DFT results

At the LAK on r2SCAN geometries level, a Zn atom (bonded to 4 O; 3.27 Å from the defect) at interstitial H (charge -1; as a hydroxyl; nearest metals In at 2.4 Å, Zn at 2.5 Å, Zn at 2.6 Å, Zn at 2.8 Å and Zn at 2.9 Å) in a-InZnO (In:Zn = 1:3) (remark: such values missed their lab check; a learned potential made the glass; it may ionize in a larger cell; metals trap two of the electrons, and in HSE06 such forms are almost never as stable as charge +1; includes a lasting rearrangement of the glass) shows a ⁶⁷Zn NMR quadrupolar coupling parameter C_Q of 19.4 MHz. According to LAK on r2SCAN geometries, a Zn atom (bonded to 4 O; 2.50 Å from the defect) at interstitial H (charge -1; as a hydroxyl; nearest metals Ga at 2.4 Å, Zn at 2.5 Å, Zn at 2.5 Å, Zn at 2.6 Å and Zn at 3.0 Å) in a-GaZnO (Ga:Zn = 1:2) (remark: such values missed their lab check; a learned potential made the glass; it may ionize in a larger cell; metals trap two of the electrons, and in HSE06 such forms are almost never as stable as charge +1) has a ⁶⁷Zn NMR quadrupolar coupling parameter C_Q of 20.2 MHz.